{"formula": "La4CoIr", "sg": "Cmmm", "xc": "r2SCAN meta-GGA", "optical dielectric constant (real part, 633 nm)": -7.1, "imaginary part of the dielectric function at 633 nm": 20}
{"formula": "Hf2RhGa2", "sg": "C2/m", "xc": "r2SCAN meta-GGA", "optical dielectric constant (real part, 633 nm)": -3.8, "imaginary part of the dielectric function at 633 nm": 18}
{"formula": "BaMnAgAs2", "sg": "I-4m2", "xc": "r2SCAN meta-GGA", "optical dielectric constant (real part, 633 nm)": 7.4, "imaginary part of the dielectric function at 633 nm": 5.4}
{"formula": "Y2Cu2Si3", "sg": "Cmcm", "xc": "r2SCAN meta-GGA", "optical dielectric constant (real part, 633 nm)": 6.9, "imaginary part of the dielectric function at 633 nm": 20}
{"formula": "ScPdCuGa", "sg": "F-43m", "xc": "r2SCAN meta-GGA", "optical dielectric constant (real part, 633 nm)": -9.0, "imaginary part of the dielectric function at 633 nm": 11}
{"formula": "Ba3Ag2Zn2", "sg": "Immm", "xc": "r2SCAN meta-GGA", "optical dielectric constant (real part, 633 nm)": -9.6, "imaginary part of the dielectric function at 633 nm": 10}
{"formula": "La4Mg3Co", "sg": "P4/mmm", "xc": "r2SCAN meta-GGA", "optical dielectric constant (real part, 633 nm)": -4.3, "imaginary part of the dielectric function at 633 nm": 19}
{"formula": "Ni6IrZn", "sg": "P4/mmm", "xc": "r2SCAN meta-GGA", "optical dielectric constant (real part, 633 nm)": -14, "imaginary part of the dielectric function at 633 nm": 26}
{"formula": "LaAu4Ga2Al", "sg": "R-3m", "xc": "r2SCAN meta-GGA", "optical dielectric constant (real part, 633 nm)": -9.1, "imaginary part of the dielectric function at 633 nm": 20}
{"formula": "PtAu3Zn8", "sg": "Fmmm", "xc": "r2SCAN meta-GGA", "optical dielectric constant (real part, 633 nm)": -18, "imaginary part of the dielectric function at 633 nm": 12}
{"formula": "La2Cu3GaSn4", "sg": "P-4m2", "xc": "r2SCAN meta-GGA", "optical dielectric constant (real part, 633 nm)": -1.9, "imaginary part of the dielectric function at 633 nm": 24}
{"formula": "Sc3PtGa2AlGe2", "sg": "Amm2", "xc": "r2SCAN meta-GGA", "optical dielectric constant (real part, 633 nm)": 12, "imaginary part of the dielectric function at 633 nm": 21}
{"formula": "CaYCu3", "sg": "Cmcm", "xc": "r2SCAN meta-GGA", "optical dielectric constant (real part, 633 nm)": -12, "imaginary part of the dielectric function at 633 nm": 9.2}
{"formula": "NaSn2As2", "sg": "R-3m", "xc": "r2SCAN+rVV10", "optical dielectric constant (real part, 633 nm)": 14, "imaginary part of the dielectric function at 633 nm": 11}
{"formula": "ScPd5Ga2", "sg": "I4/mmm", "xc": "r2SCAN meta-GGA", "optical dielectric constant (real part, 633 nm)": 8.5, "imaginary part of the dielectric function at 633 nm": 21}
{"formula": "CsRbAlF6", "sg": "P3m1", "xc": "r2SCAN meta-GGA", "optical dielectric constant (real part, 633 nm)": 1.8, "imaginary part of the dielectric function at 633 nm": 0.05}
{"formula": "La3Ag2In", "sg": "P4/mmm", "xc": "r2SCAN meta-GGA", "optical dielectric constant (real part, 633 nm)": -4.0, "imaginary part of the dielectric function at 633 nm": 15}
{"formula": "Ni8GeSi2", "sg": "Immm", "xc": "r2SCAN meta-GGA", "optical dielectric constant (real part, 633 nm)": -10, "imaginary part of the dielectric function at 633 nm": 18}
{"formula": "SmCu4Ag", "sg": "F-43m", "xc": "r2SCAN meta-GGA", "optical dielectric constant (real part, 633 nm)": -4.2, "imaginary part of the dielectric function at 633 nm": 21}
{"formula": "Sc4Ru5In", "sg": "P4/mmm", "xc": "r2SCAN meta-GGA", "optical dielectric constant (real part, 633 nm)": 1.5, "imaginary part of the dielectric function at 633 nm": 8.4}
{"formula": "SrGa2Sn", "sg": "Pnma", "xc": "r2SCAN meta-GGA", "optical dielectric constant (real part, 633 nm)": -3.8, "imaginary part of the dielectric function at 633 nm": 28}
{"formula": "Sc2SiS", "sg": "Cmcm", "xc": "r2SCAN meta-GGA", "optical dielectric constant (real part, 633 nm)": 1.9, "imaginary part of the dielectric function at 633 nm": 12}
{"formula": "Pt8Zn2Sb", "sg": "C2/m", "xc": "r2SCAN meta-GGA", "optical dielectric constant (real part, 633 nm)": -5.8, "imaginary part of the dielectric function at 633 nm": 24}
{"formula": "TiVMoZn", "sg": "P4mm", "xc": "r2SCAN meta-GGA", "optical dielectric constant (real part, 633 nm)": 4.1, "imaginary part of the dielectric function at 633 nm": 32}